## Si at the (20-21)[1-210] symmetric tilt grain boundary in hcp Ru, substituting for Ru, 1.39 solute atoms per nm²
r²SCAN results
shortest Si-Ru contact: 2.39 angstrom
net Bader charge of the Si solute atom: 0.48 e
Δδ_n (normal expansion, relative to clean GB): -0.02 angstrom